DFT results

According to r2SCAN, monoclinic Na2AgNpS4 [P2/m, no. 10] has an absolute value of the spin moment μS at the Ag site (SOC included) of 0.20 μ_B, an absolute value of the spin moment μS at the Np site (SOC included) of 2.66 μ_B and an absolute value of the spin moment μS at the S site (SOC included) of 0.17 μ_B.